Pd_1 on clean GaAs(110) by HSE06//r²SCAN+rVV10 (remark: the same calculation in r2SCAN+rVV10 missed its lab check on barriers; it lies within the top layers, so is no ordinary adatom; the saddle lies beneath the surface) => adatom migration barrier for hopping in the second most favorable direction 1.165 eV
a single N adatom on bare anatase TiO2(101) by HSE06//r²SCAN+rVV10 (remark: the same calculation in r2SCAN+rVV10 missed its lab check on barriers; it may desorb before it hops) => adatom migration barrier for hopping in the second most favorable direction 2.873 eV